Calculated properties

- AgPtSb₂Yb₂ in P-4m2: optB86b-vdW (remark: doubtful: it includes the strain energy of another functional's geometry) YbPtSb–YbAgSb mixing energy (F-43m endmembers as reference) 8.138 meV/atom
- CNZr₂ in P3m1: N12 electronic DOS in a window of about ±0.4 eV centered on the Fermi energy 0.248 states/eV per atom
- FeIr₂Rh in I-4m2, at 6 GPa: PET-OMat-S (machine-learned potential) (remark: without LO-TO splitting) maximum zone-center phonon frequency (no LO-TO splitting) 231 cm^-1
- ordered Ge₀.₁Si₀.₉ in R3m: GFN1-xTB (tight binding) volume 22 Å³ per atom